Simulation summary

According to r2SCAN meta-GGA, Sr2YNbO6 (Pn-3) (remark: has imaginary modes; without LO-TO splitting) has a maximum zone-center phonon frequency (no LO-TO splitting) of 802 cm^-1.
At the r2SCAN+U level, AuV2O6 (P-1) (remark: without LO-TO splitting) shows a maximum zone-center phonon frequency (no LO-TO splitting) of 874 cm^-1.
At the r2SCAN+rVV10 level, Sr2CaMgSe4 (P2/m) (remark: without LO-TO splitting) shows a maximum zone-center phonon frequency (no LO-TO splitting) of 240 cm^-1.
At the r2SCAN+rVV10 level, Cd2TeS (R3m) (remark: without LO-TO splitting) shows a maximum zone-center phonon frequency (no LO-TO splitting) of 261 cm^-1.